Relaxed structures from a DFT study of these cases:
- N on O's site with added F near the interface of amorphous SiO2 on amorphous InGaZnO4 (model 2)
- N on O's site near the interface of amorphous SiO2 on amorphous InGaZnO4 (model 2)

They can include metastable forms and reference structures, such as a clean host or a free molecule. Learned potentials proposed many of the starting structures, and made any amorphous part.

A periodic cell (FGa20In20NO149Si35Zn20, charge +6), relaxed in r2SCAN:
246
Lattice="11 0 0 0 11 0 0 0 26.7144" pbc="T T T"
O 1.296 7.117 0.039
O 3.527 9.281 0.043
In 0.039 9.246 0.066
Zn 8.97 1.267 0.179
O 6.991 1.536 0.197
Zn 10.648 3.585 0.474
O 7.197 4.054 0.528
O 6.624 6.997 0.679
O 6.882 9.58 0.835
Zn 5.885 0.196 0.914
Ga 2.564 10.714 1.074
O 9.764 10.729 1.069
Zn 2.775 7.823 1.186
O 9.882 8.049 1.363
Zn 2.287 2.777 1.583
Zn 10.992 6.454 1.643
O 4.228 0.216 1.774
O 9.54 2.555 1.77
O 0.932 4.361 1.822
O 3.952 6.47 1.778
O 1.541 9.323 1.812
O 9.116 5.566 1.941
O 1.611 1.05 2.139
In 8.51 9.363 2.265
Zn 10.549 0.913 2.438
In 7.893 3.619 2.526
In 5.762 6.81 2.582
O 3.3 3.47 3.012
O 1.331 6.952 3.016
In 2.824 5.489 3.235
O 6.623 2.184 3.342
O 7.467 7.809 3.422
Ga 4.534 10.371 3.414
In 0.119 3.772 3.628
O 6.797 5.236 3.611
Ga 1.573 8.719 3.635
O 6.351 10.306 3.623
O 8.913 10.954 3.608
Ga 8.63 6.23 3.684
Zn 4.77 2.502 3.767
O 3.511 8.88 3.763
Zn 1.893 1.006 4.242
O 0.109 1.808 4.177
O 9.223 4.307 4.243
O 3.826 0.764 4.437
Ga 7.324 0.806 4.38
O 4.343 6.327 4.603
O 9.934 7.136 4.553
O 0.845 10.178 4.611
O 1.519 4.781 5.015
Zn 6.915 8.894 5.019
Zn 10.1 0.252 5.148
Ga 5.793 5.166 5.276
O 4.647 3.643 5.415
Ga 3.745 7.881 5.519
O 1.801 8.008 5.587
O 8.663 1.495 5.716
In 0.258 6.513 5.942
O 6.27 0.883 6.004
Ga 2.845 3.773 5.953
O 5.099 9.15 5.969
O 2.238 2.038 6.21
In 9.052 3.471 6.176
O 6.547 6.657 6.183
O 8.223 9.647 6.237
In 4.32 0.189 6.406
O 7.032 4.137 6.493
Ga 1.021 9.628 6.474
O 10.963 0.142 6.933
O 9.429 5.447 6.986
Zn 6.072 2.569 7.053
O 2.638 10.208 7.246
Zn 7.911 0.38 7.253
Ga 0.826 1.69 7.398
Ga 7.64 5.81 7.43
O 3.891 7.347 7.449
O 10.662 3.112 7.504
Zn 5.912 8.057 7.489
O 10.723 8.466 7.544
O 3.299 4.338 7.656
Ga 8.872 8.835 7.736
O 1.194 6.23 7.832
O 4.763 1.418 8.119
Zn 10.885 4.783 8.38
Ga 2.991 5.991 8.406
O 7.726 7.508 8.412
O 7.433 1.851 8.578
Zn 3.393 2.659 8.664
In 3.495 9.068 8.728
O 5.527 9.406 8.986
O 8.235 10.099 8.989
O 1.697 1.799 9.053
O 7.105 4.994 9.15
Ga 0.364 7.581 9.147
O 10.243 6.16 9.579
In 5.971 0.643 9.743
O 2.087 8.033 9.781
F 1.905 5.051 9.938
O 4.356 6.202 9.882
O 9.992 1.274 9.995
Ga 8.524 2.366 10.017
Ga 8.603 5.6 10.148
Ga 5.558 4.751 10.178
O 4.226 3.437 10.283
Zn 9.578 10.431 10.376
Ga 0.677 1.68 10.547
In 6.937 8.683 10.513
O 3.143 10.537 10.469
O 10.746 8.834 10.554
O 9.219 3.935 10.728
N 3.804 0.646 10.781
Ga 2.756 4.019 11.222
O 7.269 1.758 11.262
O 8.068 6.921 11.285
In 1.534 9.469 11.522
O 5.819 10.364 11.522
Ga 4.008 6.857 11.574
O 1.219 3.117 11.696
O 3.444 1.239 11.751
O 8.447 9.588 11.798
O 0.773 0.451 11.914
O 6.117 4.706 11.913
O 5.58 7.713 12.137
Zn 10.506 4.409 12.197
In 9.732 7.933 12.324
O 3.196 5.338 12.443
O 2.957 8.094 12.424
O 10.974 6.232 12.478
Zn 7.022 3.188 12.735
In 7.363 0.165 12.775
In 7.023 6.211 13.044
In 4.532 9.43 13.184
Zn 1.421 6.895 13.447
O 0.542 8.822 13.401
In 1.012 1.809 13.543
O 8.325 4.507 13.597
O 2.664 10.406 13.719
O 9.06 0.63 13.817
O 6.208 1.867 13.837
O 10.556 3.28 13.888
O 8.506 7.363 13.99
O 2.647 2.928 14.447
In 3.642 4.949 14.42
O 5.904 10.424 14.359
O 5.457 6.086 14.504
Si 1.368 9.793 14.457
O 0.37 0.059 14.841
Si 9.33 3.935 14.782
Si 5.803 0.908 15.077
O 2.329 6.444 15.134
Si 9.686 10.938 15.103
O 9.221 9.412 15.31
Si 8.416 8.029 15.474
O 8.4 2.934 15.617
O 4.236 8.138 15.585
O 4.313 1.206 15.655
O 9.985 4.976 15.85
Si 5.52 7.131 15.787
O 6.809 8.067 15.768
O 1.695 8.932 15.769
Si 3.335 2.444 15.87
Si 2.717 7.735 16.111
O 4.219 3.861 16.172
O 6.82 0.987 16.321
O 9.435 0.707 16.482
Si 8.211 1.734 16.682
O 9.04 7.206 16.68
O 2.231 2.201 16.97
O 5.328 6.14 17.041
Si 9.558 5.775 17.22
Si 4.911 4.645 17.512
O 2.739 7.484 17.668
O 6.136 3.749 17.957
O 8.402 4.975 18.003
O 8.255 2.31 18.175
O 0.45 0.854 18.29
O 10.728 6.106 18.267
Si 1.725 1.85 18.478
Si 7.621 3.718 18.644
O 3.745 4.729 18.586
O 1.294 3.221 19.203
O 2.902 1.075 19.287
Si 2.696 7.908 19.252
O 9.856 9.77 19.318
O 3.149 9.435 19.472
Si 10.798 0.084 19.559
Si 10.982 6.576 19.812
O 1.214 7.615 19.786
O 3.7 6.941 20.039
Si 3.886 5.35 20.103
O 7.557 3.763 20.242
Si 2.666 10.775 20.253
O 9.905 1.144 20.414
O 9.787 7.43 20.517
O 1.072 10.649 20.476
Si 1.32 3.966 20.646
O 5.387 5.141 20.565
O 0.279 5.21 20.643
Si 9.347 8.98 20.683
O 2.789 4.572 20.977
O 7.753 9.027 21.037
Si 6.585 4.436 21.349
O 3.355 10.993 21.685
O 1.026 2.827 21.756
Si 9.417 0.593 21.861
O 9.902 9.994 21.895
O 7.795 0.529 21.959
O 7.379 5.584 22.134
Si 7.221 10.014 22.23
O 5.929 3.304 22.29
O 5.63 9.912 22.261
Si 4.395 10.741 22.882
O 10.043 1.557 22.992
Si 0.471 2.311 23.16
O 9.621 5.03 23.354
Si 8.28 5.948 23.401
O 8.908 7.452 23.37
O 4.974 1.125 23.491
Si 5.348 2.678 23.631
O 7.79 9.717 23.744
O 1.399 1.278 24.026
O 3.731 9.908 24.111
O 3.969 3.399 24.183
O 0.49 3.555 24.203
O 0.932 6.103 24.349
Si 8.88 8.708 24.387
Si 10.779 4.969 24.451
O 6.479 2.919 24.788
O 7.471 5.696 24.767
O 3.188 7.424 24.927
O 10.274 9.303 24.888
Si 3.973 8.809 25.259
O 5.575 8.54 25.394
Si 2.054 6.41 25.467
Si 1.168 1.358 25.622
Si 3.469 3.571 25.694
O 8.172 8.128 25.782
O 2.77 5.002 25.953
O 10.166 5.02 25.993
O 10.729 1.9 26.155
O 2.34 2.441 26.254
O 1.469 10.913 26.287
Si 6.34 2.969 26.389
Si 6.722 8.349 26.487
In 8.265 5.834 26.647
O 4.73 3.203 26.701

A periodic cell (FGa20In20NO149Si35Zn20, charge +6), relaxed in r2SCAN:
246
Lattice="11 0 0 0 11 0 0 0 26.7144" pbc="T T T"
O 1.362 7.125 0.001
O 7.284 4.013 0.445
Zn 10.594 3.572 0.477
O 6.636 7.039 0.634
Zn 5.808 0.238 0.754
O 9.636 10.63 0.771
O 6.757 9.586 0.866
Ga 2.527 10.733 1.022
Zn 2.832 7.895 1.106
O 9.902 7.92 1.188
Zn 2.256 2.835 1.503
Zn 0.079 6.425 1.62
O 4.197 0.262 1.737
O 0.928 4.418 1.809
O 3.946 6.54 1.756
O 1.535 9.327 1.765
Zn 10.499 0.817 2.048
O 9.718 2.636 2
O 9.043 5.567 1.972
O 1.486 1.101 2.061
In 8.573 9.263 2.075
In 7.939 3.732 2.466
In 5.763 6.887 2.534
O 3.401 3.546 2.797
O 6.62 2.232 3.103
O 1.276 6.94 3.133
In 2.805 5.494 3.164
O 7.452 7.915 3.381
Ga 4.524 10.454 3.398
O 9.077 10.939 3.394
In 0.056 3.63 3.534
Zn 4.776 2.562 3.599
O 6.795 5.321 3.586
Ga 1.585 8.731 3.596
Ga 8.622 6.278 3.709
O 3.527 8.942 3.714
O 6.32 10.475 3.793
Ga 7.531 0.863 3.9
Zn 1.8 0.92 4.025
O 9.244 4.353 4.273
O 3.755 0.864 4.376
O 4.34 6.386 4.56
O 0.855 10.184 4.556
O 0.318 1.975 4.68
O 9.815 7.226 4.665
O 1.609 4.709 4.94
Zn 10.13 0.412 5.046
Zn 6.897 8.933 5.022
Ga 5.795 5.308 5.222
O 4.687 3.671 5.312
O 8.313 1.552 5.48
Ga 3.737 7.934 5.493
O 1.794 8.055 5.582
In 0.345 6.432 5.705
Ga 2.907 3.828 5.958
O 5.018 9.277 5.955
O 6.604 6.792 6.135
In 9.021 3.459 6.156
In 3.986 0.231 6.353
O 6.998 4.256 6.417
O 8.016 9.751 6.401
Ga 0.919 9.616 6.455
O 2.568 2.094 6.664
Zn 5.868 2.825 6.773
O 10.906 0.172 6.863
Zn 7.66 0.539 7.029
O 9.399 5.391 7.009
O 5.642 1.044 7.206
O 2.495 10.191 7.329
Ga 0.818 1.671 7.389
Ga 7.664 5.878 7.405
O 3.937 7.361 7.353
O 10.586 3.029 7.515
Zn 5.915 8.119 7.465
O 3.483 4.498 7.599
O 1.128 6.121 7.623
O 10.663 8.567 7.642
Ga 8.823 8.93 7.82
Zn 10.862 4.765 8.288
Ga 2.919 6.115 8.378
O 7.774 7.509 8.45
O 7.662 1.817 8.544
Zn 3.218 2.858 8.619
In 3.499 8.996 8.694
O 5.531 9.279 9.044
O 1.642 1.86 9.102
O 7.146 4.985 9.108
Ga 0.356 7.533 9.089
O 8.181 10.003 9.27
O 4.281 0.855 9.467
O 2.174 7.631 9.479
In 6.44 0.368 9.621
O 10.325 6.101 9.636
F 1.881 4.923 9.816
O 4.44 6.209 9.85
Ga 8.684 2.296 9.995
O 10.091 1.141 10.12
Ga 5.577 4.742 10.116
Ga 8.645 5.547 10.107
O 4.196 3.457 10.223
O 2.825 10.496 10.254
N 3.611 0.486 10.481
Zn 9.668 10.319 10.527
Ga 0.732 1.693 10.642
In 7.006 8.539 10.607
O 10.925 8.762 10.628
O 9.283 3.885 10.721
O 7.435 1.655 11.24
Ga 2.773 4.096 11.209
O 8.189 6.824 11.334
Ga 4.094 6.893 11.518
O 5.948 10.318 11.499
O 3.691 0.996 11.565
O 1.273 3.149 11.765
O 6.194 4.647 11.835
In 1.518 9.501 11.787
O 8.561 9.476 11.949
O 3.234 8.407 12.001
O 0.902 0.519 12.052
Zn 10.566 4.343 12.127
O 5.698 7.632 12.194
O 3.276 5.409 12.394
In 9.84 7.822 12.414
Zn 7.042 3.112 12.601
In 7.467 0.12 12.796
O 10.939 6.07 12.808
In 7.052 6.124 13.052
In 4.613 9.51 13.093
O 0.482 8.801 13.519
O 8.297 4.414 13.641
In 1.03 1.81 13.676
O 6.296 1.853 13.805
O 2.647 10.276 13.831
O 9.119 0.67 13.894
O 10.625 3.325 13.985
O 8.533 7.257 14.067
In 3.583 5.035 14.388
O 5.92 10.436 14.365
O 2.658 3.002 14.456
O 5.458 6.022 14.51
Zn 0.428 6.027 14.597
Si 1.338 9.705 14.583
Si 9.323 3.907 14.796
O 0.383 0.019 14.97
Si 5.831 0.937 15.046
Si 9.695 10.916 15.173
O 9.159 9.401 15.314
O 2.166 6.27 15.402
O 4.123 7.984 15.541
Si 8.339 8.03 15.481
O 4.338 1.272 15.592
O 6.727 8.101 15.703
O 8.531 2.963 15.788
O 10.033 5.113 15.784
Si 5.485 7.099 15.762
Si 3.378 2.513 15.866
O 1.605 8.826 15.9
O 4.241 3.922 16.176
Si 2.657 7.649 16.216
O 6.818 1.03 16.312
O 9.401 0.64 16.569
O 8.914 7.22 16.735
Si 8.215 1.704 16.761
O 2.255 2.237 16.94
O 5.4 6.16 17.063
Si 9.534 5.833 17.257
Si 4.931 4.68 17.528
O 2.823 7.496 17.772
O 6.147 3.775 17.989
O 8.48 4.884 17.972
O 0.477 0.879 18.25
O 10.746 6.198 18.232
O 8.196 2.251 18.261
Si 1.745 1.876 18.449
O 3.756 4.798 18.59
Si 7.625 3.699 18.68
O 2.931 1.105 19.243
O 1.31 3.249 19.171
Si 2.731 7.951 19.341
O 9.877 9.803 19.271
Si 10.816 0.117 19.527
O 3.209 9.469 19.544
Si 10.999 6.641 19.806
O 1.218 7.689 19.803
Si 3.897 5.371 20.128
O 3.681 6.959 20.16
Si 2.684 10.836 20.249
O 7.607 3.835 20.266
O 9.933 1.2 20.357
O 1.093 10.696 20.445
O 5.412 5.172 20.545
O 9.778 7.469 20.481
Si 1.327 3.988 20.619
O 0.307 5.253 20.589
Si 9.337 9.028 20.633
O 2.806 4.553 20.975
O 7.743 9.066 20.97
Si 6.584 4.456 21.362
O 3.356 0.127 21.676
O 0.985 2.864 21.724
O 7.761 0.589 21.825
Si 9.382 0.651 21.778
O 9.881 10.056 21.833
Si 7.206 10.076 22.144
O 5.881 3.266 22.194
O 7.325 5.57 22.226
O 5.612 9.951 22.168
Si 4.404 10.776 22.838
O 9.979 1.603 22.947
Si 0.418 2.336 23.119
O 8.833 7.522 23.328
O 9.622 5.113 23.369
O 5.022 1.11 23.521
Si 8.258 6.004 23.455
Si 5.356 2.68 23.573
O 7.776 9.838 23.668
O 1.336 1.281 23.974
O 3.706 9.91 24.022
O 3.967 3.385 24.12
O 0.449 3.556 24.186
O 0.97 6.089 24.332
Si 8.838 8.799 24.31
Si 10.781 4.991 24.448
O 6.517 2.994 24.679
O 7.502 5.78 24.84
O 10.263 9.371 24.76
O 3.216 7.43 24.882
Si 3.966 8.839 25.186
O 5.565 8.584 25.332
Si 2.106 6.398 25.433
Si 1.136 1.37 25.57
Si 3.496 3.552 25.641
O 8.151 8.317 25.752
O 2.831 4.997 25.922
O 10.212 5.034 26.008
O 10.681 1.891 26.132
O 2.326 2.445 26.193
O 1.43 10.929 26.245
Si 6.398 2.98 26.281
Zn 8.909 1.024 26.401
Si 6.692 8.395 26.442
O 4.779 3.156 26.611
In 0.035 9.152 26.628
O 7.014 1.484 26.708
In 8.333 5.916 26.671
O 3.526 9.357 26.672

A periodic cell (FGa20In20NO149Si35Zn20, charge +5, net moment 1 μB), relaxed in r2SCAN:
246
Lattice="11 0 0 0 11 0 0 0 26.7144" pbc="T T T"
O 1.359 7.15 -0.001
Zn 8.957 1.246 0.051
O 7.005 1.617 0.072
Zn 10.605 3.612 0.425
O 7.209 4.151 0.455
O 6.626 7.126 0.647
Zn 5.819 0.327 0.749
O 6.758 9.665 0.863
O 9.699 10.687 0.919
Ga 2.513 10.75 0.987
Zn 2.854 7.919 1.056
O 9.845 7.913 1.137
Zn 2.253 2.814 1.484
Zn 0.075 6.454 1.582
O 4.203 0.249 1.701
O 1.535 9.316 1.742
O 9.557 2.596 1.802
O 0.893 4.4 1.802
O 3.922 6.554 1.753
O 1.548 1.083 2.032
O 9.034 5.574 2.01
In 8.548 9.277 2.082
Zn 10.524 0.857 2.299
In 7.869 3.732 2.432
In 5.743 6.882 2.531
O 3.421 3.569 2.728
In 2.783 5.478 3.143
O 6.58 2.232 3.155
O 1.223 6.909 3.163
Ga 4.49 10.424 3.347
O 7.434 7.902 3.398
In 10.982 3.664 3.508
O 8.96 10.874 3.486
Zn 4.715 2.536 3.6
O 6.75 5.312 3.603
Ga 1.593 8.715 3.566
Ga 8.577 6.258 3.735
O 3.516 8.907 3.696
O 6.257 10.446 3.82
Ga 7.445 0.845 3.966
Zn 1.786 0.884 4.036
O 0.073 1.768 4.226
O 3.733 0.827 4.331
O 9.161 4.28 4.262
O 4.296 6.358 4.553
O 0.837 10.128 4.553
O 9.762 7.137 4.76
O 1.547 4.619 4.911
Zn 6.86 8.926 5.029
Zn 10.008 0.315 5.113
Ga 5.732 5.281 5.234
O 4.577 3.664 5.296
Ga 3.712 7.877 5.518
O 8.225 1.492 5.568
O 1.796 8.01 5.575
In 0.397 6.395 5.657
Ga 2.809 3.725 5.994
O 4.97 9.218 5.967
In 8.886 3.421 6.15
O 6.557 6.731 6.179
In 3.91 0.169 6.313
O 2.385 1.945 6.412
Ga 0.882 9.549 6.442
O 7.952 9.702 6.45
O 6.86 4.207 6.476
O 10.856 0.1 6.85
Zn 5.676 2.809 6.772
Zn 7.532 0.485 7.115
O 5.561 1.015 7.116
O 9.247 5.259 7.115
O 10.604 2.984 7.295
O 2.449 10.118 7.311
Ga 0.782 1.591 7.378
O 3.914 7.256 7.377
Ga 7.536 5.784 7.505
Zn 5.879 8.081 7.459
O 1.156 6.029 7.581
O 10.638 8.471 7.617
O 3.423 4.296 7.668
Ga 8.798 8.846 7.829
Zn 10.866 4.657 8.187
Ga 2.944 6.001 8.447
O 7.736 7.429 8.496
O 7.492 1.651 8.735
In 3.465 8.943 8.698
Zn 3.301 2.725 8.819
O 1.584 1.882 9.034
Ga 0.356 7.41 9.05
O 5.501 9.211 9.023
O 7.078 4.909 9.264
O 8.174 9.883 9.298
O 4.237 0.885 9.447
O 2.159 7.557 9.495
O 10.362 5.944 9.568
In 6.284 0.189 9.7
F 1.845 4.889 9.838
O 4.362 6.099 9.945
O 10.081 1.031 10.02
Ga 8.61 2.106 10.127
Ga 8.723 5.362 10.099
O 2.806 10.375 10.212
Ga 5.539 4.675 10.329
O 4.141 3.421 10.438
N 3.451 0.531 10.481
In 7.083 8.334 10.55
Zn 9.705 10.201 10.493
Ga 0.719 1.607 10.595
O 10.926 8.62 10.578
O 9.278 3.709 10.766
Ga 2.668 4.144 11.301
O 8.373 6.647 11.341
O 7.484 1.523 11.505
O 6.039 10.094 11.514
Ga 4.126 6.87 11.647
O 3.851 0.736 11.671
In 1.537 9.401 11.659
O 1.26 3.033 11.752
O 8.675 9.298 11.941
O 0.837 0.399 11.969
O 5.865 7.347 11.982
O 6.127 4.434 12.101
O 3.301 8.412 12.167
Zn 10.517 4.154 12.268
In 9.982 7.667 12.418
O 3.325 5.345 12.54
O 0.137 5.923 12.695
Zn 7.33 2.949 12.808
In 7.561 10.814 12.811
In 7.234 6.045 13.034
In 4.419 9.954 12.995
O 0.614 8.748 13.467
In 1.253 1.653 13.624
O 8.559 4.309 13.614
In 4.619 4.23 13.841
O 2.534 10.571 13.878
O 8.919 0.679 14.027
O 5.899 2.553 14.144
O 10.788 3.148 14.071
O 8.688 7.164 14.053
Zn 1.104 6.042 14.223
O 5.836 10.911 14.16
O 2.828 2.899 14.357
O 5.659 5.96 14.437
Si 1.311 9.741 14.575
Si 9.546 3.854 14.88
O 0.272 10.985 14.935
Si 5.718 1.239 15.127
Si 9.625 10.89 15.23
O 9.181 9.343 15.283
O 4.171 8.013 15.381
Si 8.377 7.957 15.438
O 6.756 8.13 15.486
O 2.197 6.3 15.601
Si 5.505 7.11 15.605
O 4.271 1.315 15.848
O 8.644 2.935 15.812
O 10.129 5.07 15.824
Si 3.333 2.627 15.906
O 1.717 8.927 15.874
O 4.276 3.973 16.143
Si 2.739 7.695 16.179
O 6.821 1.138 16.27
O 9.329 0.554 16.655
O 8.825 7.136 16.725
Si 8.23 1.721 16.794
O 2.131 2.448 16.912
O 5.444 6.247 16.961
Si 9.61 5.812 17.228
Si 4.953 4.785 17.45
O 3.034 7.731 17.736
O 6.19 3.913 17.956
O 8.619 4.854 18.036
O 0.443 1.019 18.237
O 10.772 6.313 18.21
O 8.145 2.264 18.291
Si 1.701 2.029 18.43
O 3.802 4.926 18.545
Si 7.641 3.751 18.683
O 2.906 1.248 19.198
O 1.269 3.379 19.187
Si 2.808 8.095 19.295
O 9.885 9.928 19.264
Si 10.815 0.244 19.519
O 3.26 9.613 19.581
O 1.271 7.831 19.691
Si 0.053 6.781 19.755
Si 3.925 5.486 20.084
O 3.7 7.073 20.152
Si 2.696 10.984 20.227
O 7.585 3.873 20.275
O 9.931 1.315 20.363
O 1.104 10.832 20.425
O 5.425 5.268 20.547
O 9.847 7.601 20.475
Si 1.343 4.131 20.621
O 0.365 5.424 20.595
Si 9.365 9.141 20.622
O 2.845 4.652 20.935
O 7.768 9.161 20.952
Si 6.569 4.51 21.359
O 3.371 0.289 21.658
O 0.994 3.02 21.744
O 7.766 0.679 21.834
Si 9.387 0.757 21.782
O 9.896 10.166 21.832
O 5.615 10.048 22.127
Si 7.213 10.161 22.125
O 5.853 3.32 22.188
O 7.306 5.601 22.259
Si 4.405 10.86 22.809
O 9.986 1.719 22.937
Si 0.426 2.44 23.116
O 8.815 7.57 23.329
O 9.607 5.158 23.38
Si 8.245 6.052 23.473
O 5.028 1.162 23.552
Si 5.348 2.738 23.575
O 7.767 9.889 23.645
O 1.34 1.359 23.947
O 3.703 9.948 23.965
O 3.951 3.438 24.108
O 0.46 3.636 24.216
O 0.95 6.172 24.311
Si 8.825 8.857 24.299
Si 10.773 5.065 24.452
O 6.5 3.067 24.688
O 10.261 9.393 24.757
O 7.515 5.845 24.876
O 3.213 7.471 24.859
Si 3.954 8.889 25.142
O 5.552 8.647 25.322
Si 2.091 6.448 25.412
Si 1.133 1.403 25.544
Si 3.472 3.597 25.625
O 8.13 8.396 25.746
O 2.797 5.039 25.898
O 10.22 5.123 26.021
O 10.704 1.941 26.117
O 2.331 2.47 26.174
O 1.424 10.951 26.199
Si 6.371 3.081 26.289
Si 6.677 8.474 26.438
O 4.75 3.226 26.605
In 10.995 9.232 26.639
O 3.501 9.391 26.629
In 8.355 6.026 26.703

A periodic cell (FGa20In20NO149Si35Zn20, charge +4), relaxed in r2SCAN:
246
Lattice="11 0 0 0 11 0 0 0 26.7144" pbc="T T T"
Zn 8.921 1.273 0.101
O 6.946 1.602 0.082
Zn 10.554 3.613 0.44
O 7.165 4.145 0.446
O 6.601 7.115 0.621
Zn 5.791 0.295 0.769
O 6.775 9.66 0.858
O 9.698 10.711 0.939
Ga 2.495 10.773 1.018
Zn 2.799 7.919 1.107
O 9.844 7.948 1.164
Zn 2.21 2.861 1.506
Zn 0.047 6.462 1.569
O 4.186 0.243 1.73
O 9.458 2.559 1.73
O 0.823 4.398 1.802
O 3.93 6.569 1.766
O 1.505 9.356 1.757
O 8.988 5.588 1.954
O 1.541 1.118 2.06
In 8.558 9.307 2.107
Zn 10.509 0.91 2.32
In 7.853 3.74 2.424
In 5.748 6.92 2.519
O 3.334 3.594 2.816
O 1.281 6.956 3.042
O 6.549 2.267 3.187
In 2.802 5.545 3.212
O 7.421 7.932 3.392
Ga 4.466 10.434 3.389
O 8.933 10.91 3.505
Zn 4.686 2.574 3.634
In 0.054 3.75 3.604
O 6.74 5.346 3.604
Ga 1.549 8.729 3.584
Ga 8.573 6.292 3.678
O 3.473 8.931 3.728
O 6.245 10.453 3.82
Ga 7.41 0.869 3.994
Zn 1.771 0.94 4.08
O 0.024 1.811 4.216
O 9.156 4.312 4.204
O 3.735 0.856 4.353
O 4.29 6.412 4.596
O 9.827 7.193 4.593
O 0.83 10.169 4.568
O 1.51 4.719 4.978
Zn 9.971 0.334 5.13
Zn 6.852 8.947 5.052
Ga 5.741 5.348 5.245
O 4.583 3.735 5.317
O 8.186 1.523 5.591
Ga 3.665 7.921 5.556
O 1.737 8.008 5.58
In 0.208 6.469 5.862
Ga 2.799 3.788 6.01
O 4.935 9.268 5.974
In 8.859 3.471 6.089
O 6.581 6.8 6.169
In 3.894 0.221 6.349
O 2.315 1.992 6.303
Ga 0.882 9.576 6.447
O 6.894 4.281 6.493
O 7.962 9.75 6.453
Zn 5.677 2.897 6.799
O 10.837 0.117 6.857
O 9.344 5.389 6.948
O 5.545 1.099 7.109
Zn 7.506 0.513 7.173
O 10.531 3.014 7.235
Ga 0.74 1.644 7.327
O 3.892 7.319 7.416
O 2.426 10.166 7.35
Ga 7.624 5.866 7.481
Zn 5.871 8.123 7.465
O 10.639 8.424 7.56
O 3.427 4.328 7.681
O 1.176 6.047 7.676
Ga 8.818 8.917 7.853
Zn 10.896 4.601 8.211
Ga 2.979 6.038 8.51
O 7.762 7.474 8.477
O 7.473 1.643 8.794
Zn 3.354 2.712 8.802
In 3.487 9.036 8.754
O 1.514 2.11 8.93
O 5.54 9.283 8.988
Ga 0.353 7.375 9.061
O 7.125 4.947 9.234
O 8.24 9.905 9.328
O 4.101 0.919 9.401
O 10.326 5.892 9.514
O 2.151 7.653 9.558
In 6.133 0.305 9.78
F 1.879 4.966 9.921
O 10.184 1.018 9.98
O 4.381 6.151 9.953
Ga 8.677 2.026 10.149
Ga 8.733 5.309 10.156
Ga 5.586 4.732 10.313
O 4.206 3.475 10.386
N 3.228 0.689 10.544
Ga 0.918 1.48 10.528
In 7.132 8.372 10.529
O 3.096 10.244 10.501
O 10.861 8.548 10.554
Zn 9.743 10.229 10.568
O 9.286 3.661 10.799
Ga 2.725 4.091 11.3
O 8.412 6.63 11.353
O 7.527 1.478 11.529
O 6.059 10.077 11.492
In 1.562 9.221 11.552
O 3.867 0.97 11.679
O 1.339 2.945 11.729
Ga 4.169 6.873 11.696
O 0.819 0.254 11.902
O 5.931 7.301 11.917
O 8.693 9.278 11.976
O 6.166 4.422 12.083
Zn 10.594 4.081 12.25
O 3.3 8.326 12.341
In 9.993 7.634 12.438
O 3.346 5.312 12.552
O 0.193 5.886 12.612
Zn 7.362 2.928 12.797
In 4.329 10.131 12.78
In 7.537 10.765 12.842
In 7.26 6.023 13.033
O 0.653 8.71 13.425
In 1.312 1.573 13.546
O 8.575 4.274 13.631
In 4.646 4.205 13.841
O 2.522 10.636 13.876
O 10.807 3.076 14.03
Zn 1.305 6.055 14.032
O 8.901 0.602 14.061
O 5.921 2.543 14.144
O 8.728 7.098 14.072
O 5.776 10.907 14.108
O 2.833 2.887 14.345
O 5.667 5.958 14.423
Si 1.329 9.725 14.526
Si 9.581 3.788 14.867
O 0.27 10.937 14.921
Si 5.709 1.21 15.1
Si 9.641 10.819 15.242
O 9.246 9.259 15.312
O 4.223 8.007 15.45
O 2.258 6.283 15.515
Si 8.421 7.889 15.457
O 6.806 8.091 15.502
Si 5.539 7.09 15.616
O 4.277 1.311 15.849
O 8.685 2.854 15.8
O 10.15 4.978 15.848
O 1.757 8.908 15.819
Si 3.33 2.615 15.889
O 4.28 3.958 16.131
Si 2.763 7.671 16.145
O 6.823 1.079 16.234
O 9.324 0.47 16.672
O 8.841 7.051 16.743
Si 8.233 1.65 16.771
O 2.139 2.44 16.913
O 5.496 6.202 16.961
Si 9.63 5.725 17.233
Si 4.97 4.751 17.436
O 2.961 7.662 17.722
O 6.188 3.856 17.948
O 8.635 4.777 18.055
O 0.439 1.005 18.23
O 10.777 6.244 18.23
O 8.127 2.19 18.272
Si 1.702 2.012 18.42
O 3.812 4.899 18.527
Si 7.637 3.677 18.673
O 2.9 1.223 19.194
O 1.269 3.358 19.188
Si 2.781 8.059 19.273
O 9.876 9.904 19.263
Si 10.807 0.223 19.506
O 3.239 9.581 19.542
O 1.255 7.801 19.712
Si 0.043 6.742 19.765
Si 3.932 5.467 20.059
O 3.695 7.051 20.128
Si 2.686 10.948 20.206
O 7.561 3.793 20.268
O 9.929 1.293 20.357
O 1.095 10.801 20.41
O 5.437 5.26 20.519
O 9.833 7.573 20.473
Si 1.354 4.107 20.622
O 0.369 5.395 20.621
Si 9.361 9.117 20.623
O 2.859 4.631 20.92
O 7.764 9.146 20.961
Si 6.569 4.492 21.337
O 3.362 0.235 21.64
O 1.02 2.989 21.743
O 7.773 0.664 21.842
Si 9.394 0.738 21.78
O 9.898 10.144 21.831
O 5.618 10.039 22.149
Si 7.216 10.147 22.137
O 5.826 3.346 22.203
O 7.34 5.593 22.197
Si 4.391 10.847 22.81
O 9.999 1.704 22.928
Si 0.437 2.428 23.118
O 8.826 7.559 23.317
O 9.614 5.148 23.36
Si 8.251 6.04 23.435
O 4.991 1.173 23.524
Si 5.311 2.746 23.578
O 7.776 9.873 23.653
O 1.343 1.357 23.964
O 3.692 9.956 23.981
O 3.916 3.443 24.118
O 0.467 3.639 24.199
O 0.943 6.176 24.306
Si 8.835 8.837 24.302
Si 10.772 5.062 24.443
O 6.457 3.052 24.699
O 7.488 5.819 24.818
O 10.265 9.372 24.77
O 3.209 7.48 24.858
Si 3.941 8.899 25.166
O 5.545 8.675 25.33
Si 2.077 6.47 25.412
Si 1.113 1.418 25.56
Si 3.438 3.613 25.637
O 8.125 8.356 25.734
O 2.779 5.06 25.906
O 10.197 5.119 26.001
O 10.677 1.952 26.103
O 2.296 2.498 26.192
O 1.419 10.973 26.221
Si 6.325 3.064 26.3
Si 6.677 8.474 26.435
O 4.709 3.235 26.62
In 8.305 5.993 26.655
O 1.338 7.177 26.699
In 10.99 9.256 26.665
O 3.48 9.387 26.652
